Calculated properties

At the r2SCAN+rVV10//rev-vdW-DF2 level, the reaction Ti(N(CH3)2)3(Cp)* → Ti(N(CH3)2)2(Cp)* + N(CH3)2* on Si-terminated C54-TiSi2(111) precovered with 7.7 CH3 per nm² (periodic surface cell of 1.82 square nanometres) (remark: the same calculation in rev-vdW-DF2 missed its lab check on clean surfaces' barriers; the barrier may be too high, as the path starts above the reactants' lowest state; the surface itself rearranges; the layer rearranges into a higher form than its reference, and a lower one may exist; it binds differently on the clean surface) shows a difference in gas-referenced transition-state energy between the covered and clean surfaces (covered − clean) of 1.91 eV.
At the HSE06 ΔSCF on r2SCAN+rVV10 geometries level, a C atom (in C4F5; bonded to 2 C and F) of reacted hexafluorobutadiene (split into C4F5 (on O) and F (on Hf)) on aminated m-HfO2(001) with 3.8 bridging NH2/nm² and 3.8 bridging OH/nm² (surface coverage 0.95 nm⁻²) (remark: not checked against measurements; the surface is metastable, as it has a lower form; other products may be lower) shows a C 1s core-level shift (CLS) vs. C bonded to 2 C and F in gas-phase C4F6 of -2.30 eV.
According to HSE06 on r2SCAN+rVV10 geometries, monolayer ZrS2 on a polar monolayer of CuBiP2S6 (√3×√3 on 1×1 cells, rotated by 30°, the polar layer strained to fit, as the polar layer's dipole switches from away from ZrS2 to toward it) (remark: not checked against measurements) has a change in valence band offset (ZrS2 VBM minus polar-layer VBM) of -0.382 eV and a change in the interlayer electrostatic potential offset (mean over ZrS2 atoms minus mean over polar-layer atoms) of 0.390 V.
According to r2SCAN, V on Nb's site in NbB2 [P6/mmm] (remark: not checked against measurements; the ideal crystal is unstable in this method) has a heat of solution of vanadium (references: bulk V and bulk Nb) of 0.16 eV.
At the r2SCAN-D4//ωB97X-D3(BJ) level, the product complex (PC) for the abstraction MoCl5(g) + GeH3(g) → MoCl4(g) + GeH3Cl(g) (triplet multiplicity) (remark: not checked against measurements) shows a relative enthalpy at 298 K (vs. separated reactants) of -221.9 kJ mol⁻¹.
According to r2SCAN + T-matrix, a Sn atom occupying a B lattice site (Sn_B) in zinc blende BP (charge state +1) (remark: not checked against measurements) has a first (lowest) phonon-scattering resonance frequency, from phase shifts, whether sharp or broad of 3.7 THz.
At the RPBE//r2SCAN+rVV10 level, the reaction B(C2H5)3(g) + H* → B(C2H5)2* + C2H6(g) (exchange with a surface group; the molecule's C atom bonds to the surface group's H atom, and the rest of the molecule stays on the surface) at a surface N adatom on H-covered AlN(0001)-2×2 with N adatoms (1.00 nm² cell) (remark: not checked against measurements; includes a rearrangement of the surface) shows an E_ads before reaction (negative = bound) of 0.37 eV.
At the DD-PBE0 on HSE06 geometries level, a C-vacancy complex (C_Ge–Va_Ge) in diamond-cubic Ge (at the measured lattice, charge -1, spin 1/2, about Cs symmetry, nucleus: Ge with 4 Ge at 2.44 to 2.46 Å, 5.8 Å from the atom with the most spin, mean of 2 alike) (remark: sensitive to the k-mesh) shows a Voronoi spin population of the atom of 0.015 electrons.
At the LDA level, monolayer CuLaP2Se6 with a CuInP2S6-type structure (in a form with the mobile ion in the middle plane, moved towards the phosphorus, on the polar form's lattice) (remark: not checked against measurements) shows a relative energy (polar phase taken as zero) of 132.37 meV per 10-atom cell.
At the HSE06 level, the Cu interstitial (Cu_i) in anatase TiO2 (most stable configuration on the diffusion path) (remark: not checked against measurements) shows a relaxation volume for q = +1, E_F at the VBM of 6.5 Å3 and a relaxation volume at charge +1, Fermi level at the bottom of the conduction band of 6.2 Å3.
At the HSE06 level, monoclinic HfO2 (P21/c) alloyed with La and P at 3.12% and 3.12% of the metal sites, respectively (σ = 0, single SQS configuration, Hf30LaPO64) (remark: not checked against measurements) shows a smallest of the three pseudocubic lattice parameters of 5.152 Å, an intermediate pseudocubic lattice parameter of 5.173 Å and a longest pseudocubic axis of 5.371 Å.
At the r2SCAN level, a Ga atom (neighbours O at 1.83, 1.84, 1.88 and 1.91 Å; nearest metal Ga at 3.06 Å; 2.39 Å from the defect) at interstitial H (charge +1; as a hydroxyl; nearest metals Ga at 2.3 Å, Ga at 2.4 Å, Ga at 2.7 Å, Ga at 2.7 Å and Ga at 3.0 Å) in amorphous Ga2O3 (remark: such values missed their lab check; a learned potential made the glass) shows a ⁷¹Ga quadrupolar coupling constant C_Q of 20.4 MHz and an EFG tensor asymmetry of 0.19.
According to B2GP-PLYP-D3(BJ)//ωB97X-D3(BJ), the gas-phase dissociative electron attachment e⁻ + CoH(iPr-amd) → CoH⁻ + iPr-amd (iPr-amd: N,N'-diisopropylacetamidinato) (remark: not checked against measurements; a ground state's spin is unsure) has a 0 K thermochemical limit for the reaction of 3.54 eV.
At the r2SCAN+rVV10 level, the band of the O-H stretch of OH bonded to two Al (2 modes per cell) at the reacting site after the step O-SiMe3* + ZnEt2 → O-ZnEt* + SiMe3Et (earlier: SiMe3(NMe2) binds at O-H and loses NMe2 as HNMe2) on hydroxylated α-Al2O3(0001) (15.3 bridging OH/nm²) (slab model with a cell area of 1.4 nm²) (remark: such values missed their lab check in r2SCAN+rVV10; the product may have lower forms) shows a mean harmonic wavenumber weighted by IR intensity of 3870 cm^-1, an anharmonic wavenumber estimated from a Morse potential of 3682 cm^-1 and a harmonic frequency ω of the deuterated analog (D for H) of 2817 cm^-1.
According to r2SCAN, GaSb (space group F-43m) doped with 5.5×10²⁰ cm⁻³ Sn occupying 3.12% of the Ga sublattice (periodic impurity array (q = 0), undoped r2SCAN+rVV10 latt. params., w/o SOC) (remark: not checked against measurements; the sampled k-points may miss some valleys) has an E_F − E_CBM of 0.514 eV.
According to r2SCAN on HSE06 geometries, Pt on Zr's site in monoclinic ZrO2 [P21/c] (charge -3, spin 1/2, about C1 symmetry, nucleus: O with 3 Zr at 2.03 to 2.25 Å, 5.02 Å from the atom with the most spin) (remark: this charge is never the stable one; in a test radical the isotropic part was over 25% off the all-electron value) has a Fermi contact hyperfine coupling a_iso of ¹⁷O of -2.84 MHz and a ¹⁷O anisotropic hfi parameter (A∥ − a)/2 of -1.05 MHz.